{"compound": "PtS2", "space_group": "R-3m", "system": "conduction-band electrons", "method": "r2SCAN + SOC", "Seebeck coefficient at 600 K (doping 1e+18 per cm³) [μV/K]": -685, "Seebeck coefficient at 600 K (doping 1e+19 per cm³) [μV/K]": -487, "Seebeck coefficient at 600 K (doping 1e+20 per cm³) [μV/K]": -297, "Seebeck coefficient at 600 K (doping 1e+21 per cm³) [μV/K]": -150}
{"compound": "Mg2ZnMoO6", "space_group": "R3", "method": "r2SCAN", "remark": "signs depend on the cell's orientation", "second-harmonic coefficient (d31) [pm/V]": 8.55, "second-harmonic coefficient (d22) [pm/V]": 3.53, "second-harmonic coefficient (d11) [pm/V]": -1.72, "second-harmonic coefficient (d33) [pm/V]": -1.02}
{"compound": "AsSbSnZn", "space_group": "Cc", "system": "temperature: 600 K", "method": "r2SCAN+rVV10", "cubic forces at classical thermal displacements percent of harmonic": 26, "four phonon percent of heat carrying phonons scattering": 18, "tunnelling percent of conductivity": 3}
{"compound": "BaSb2Sr2", "space_group": "P-3m1", "system": "temperature: 300 K", "method": "r2SCAN+rVV10", "frequency below which heat is carried in 100 nm grains (50%) [cm-1]": 43, "frequency below which heat is carried in 100 nm grains (90%) [cm-1]": 84}
{"compound": "Rb2Pd3S4", "space_group": "Fmmm", "system": "electrons", "method": "HSE06 + SOC", "Seebeck coefficient at 600 K (doping 1e+18 per cm³) [μV/K]": -706, "Seebeck coefficient at 600 K (doping 1e+19 per cm³) [μV/K]": -508, "Seebeck coefficient at 600 K (doping 1e+20 per cm³) [μV/K]": -312, "Seebeck coefficient at 600 K (doping 1e+21 per cm³) [μV/K]": -125}
{"compound": "SrMn2As2", "space_group": "I4/mmm", "method": "r2SCAN", "remark": "without LO-TO splitting", "top optical phonon [cm⁻¹]": 244}
{"compound": "CuKO", "space_group": "I4/mmm", "system": "conduction-band electrons", "method": "r2SCAN + SOC", "Seebeck coefficient at 300 K (doping 1e+18 per cm³) [μV/K]": -522, "Seebeck coefficient at 300 K (doping 1e+19 per cm³) [μV/K]": -329, "Seebeck coefficient at 300 K (doping 1e+20 per cm³) [μV/K]": -161, "Seebeck coefficient at 300 K (doping 1e+21 per cm³) [μV/K]": -40}
{"compound": "Ag3PSe4", "space_group": "Pmn21", "method": "r2SCAN + SOC", "remark": "The undoped crystal's own electrons and holes change the coefficient by 10 μV/K or more up to 10¹⁹ per cm³ at 900 K, and the second set's often at heavier doping and lower temperature too. Those values hang on the gap, and on giving electrons and holes the same relaxation time. r2SCAN usually makes a gap too narrow. HSE06 gives these bands a gap of 1.40 eV", "undoped Seebeck coefficient with scattering by density of states (600 K) [μV/K]": -672, "undoped Seebeck coefficient with scattering by density of states (900 K) [μV/K]": -436}
{"compound": "Hf2N2O", "space_group": "I4/mmm", "method": "r2SCAN", "vibrational free energy (50 K) [meV/atom]": 68, "vibrational free energy (100 K) [meV/atom]": 66, "vibrational free energy (200 K) [meV/atom]": 56, "vibrational free energy (298 K) [meV/atom]": 37, "vibrational free energy (600 K) [meV/atom]": -53, "vibrational free energy (1000 K) [meV/atom]": -229}
{"compound": "kurgantaite SrCaB5O9Cl·H2O", "method": "r2SCAN", "electronic permittivity": 2.76, "ionic permittivity": 7.86, "refractive index": 1.66, "birefringence": 0.031, "reflectance below the gap": 0.062, "electronic polarisability [Å³ per formula unit]": 18.4}
{"compound": "Ca2Ga2O5", "space_group": "Ima2", "system": "holes", "method": "HSE06 + SOC", "highest power factor over relaxation time (300 K) [×10¹⁰ W/(m K² s)]": 12, "highest power factor over relaxation time (600 K) [×10¹⁰ W/(m K² s)]": 23, "highest power factor over relaxation time (900 K) [×10¹⁰ W/(m K² s)]": 33}
{"compound": "CoO6RuSr3", "space_group": "C2/c", "system": "temperature: 300 K", "method": "r2SCAN+U", "lattice thermal conductivity within one 100 nm grain (a) [W/(m K)]": 2.7, "lattice thermal conductivity within one 100 nm grain (b) [W/(m K)]": 2.2, "lattice thermal conductivity within one 100 nm grain (c) [W/(m K)]": 2.4}
{"compound": "MoB3", "space_group": "R-3m", "method": "r2SCAN", "remark": "without LO-TO splitting", "top optical phonon [cm⁻¹]": 962}
{"compound": "Ba3AsN", "space_group": "P63/mmc", "system": "holes", "method": "HSE06 + SOC", "highest power factor over relaxation time (300 K) [×10¹⁰ W/(m K² s)]": 5.3, "highest power factor over relaxation time (600 K) [×10¹⁰ W/(m K² s)]": 20, "highest power factor over relaxation time (900 K) [×10¹⁰ W/(m K² s)]": 34}
{"compound": "Br3Cu2Rb", "space_group": "Cmcm", "system": "conduction-band electrons", "method": "HSE06 + SOC", "Seebeck coefficient at 600 K (doping 1e+18 per cm³) [μV/K]": -437, "Seebeck coefficient at 600 K (doping 1e+19 per cm³) [μV/K]": -244, "Seebeck coefficient at 600 K (doping 1e+20 per cm³) [μV/K]": -87}
{"compound": "CrEr3S6", "space_group": "Pnnm", "method": "r2SCAN", "highest phonon frequency [cm-1]": 407, "highest longitudinal phonon frequency at gamma [cm-1]": 407, "mean phonon frequency [cm-1]": 207, "Debye temperature of the mean phonon frequency [K]": 397, "widest phonon gap [cm-1]": 23, "zero point energy [meV/atom]": 38.5}